Simulation summary

monoclinic InSb₅Te₉ (Cm), 2D sheet, 1 ML by HISS → calculated VBM–CBM gap 0.87 eV
monoclinic ZrTiI₅Br (Cm) by rev-vdW-DF2 → enthalpy of formation -1.29 eV/atom
trigonal Si₃GeSn₂ (P3m1), Si_Sn⁰ defect (site 4 of 4), 36-atom cell, μ_i = μ_i(pure element) by r2SCAN → energy of formation -0.21 eV
tetragonal strontium palladium aluminum silicide Sr₂Pd₃AlSi₄ (P-4m2), Alᵢ⁰ defect, 30-atom cell, μ_i = μ_i(pure element) by TM (remark: doubtful: it includes the strain energy of another functional's geometry) → energy of formation 1.53 eV